Within LDA (VWN), MgPo [F-43m] is found to have a hole effective mass (harmonic mean over directions) of 0.206 m0. triclinic CsRbLi2GeO4 [P-1, no. 2] was studied in mBJ (remark: doubtful), where its hole effective mass (harmonic mean over directions) equals 5.657 m0. tetragonal scheelite BiVO4 [I41/a] (-2% uniaxial strain along [001]) was studied in DFT (PBEsol), where its hole effective mass (harmonic mean over directions) equals 1.096 m0, its strain energy per atom equals 1.983 meV/atom and its uniaxial tensile stress (negative in compression) equals -2.542 GPa. Within r2SCAN meta-GGA, rhombohedral CdZn4S2Se3 [R3m, no. 160] (-1.2% (0001) biaxial strain) is found to have a hole effective mass (harmonic mean over directions) of 0.332 m0, a strain energy per atom of 2.718 meV/atom and a mean in-plane stress (negative in compression) of -1.547 GPa.